Computed values

TaFeRuGe (F-43m) was studied in r²SCAN, where its interband part of Im ε(ω) at a photon energy of 3 eV equals 26 and its interband part of Im ε(ω) at a photon energy of 5 eV equals 16.
Within HSE, Eu5Nb4O15 (P-3m1, no. 164) is found to have a calculated bandgap of 0.71 eV.
Within r²SCAN, Ru5AlGe4 (P4/mmm, no. 123) is found to have an elastic modulus c11 of 436 GPa, an elastic modulus c12 of 133 GPa, an elastic modulus c13 of 131 GPa, an elastic modulus c33 of 435 GPa, an elastic modulus c44 of 28.6 GPa and an elastic modulus c66 of 56.5 GPa.
Within r²SCAN+rVV10, KAs4O6Cl (P6/mmm) is found to have an energy offset between the first and second valence bands of 0.18 eV.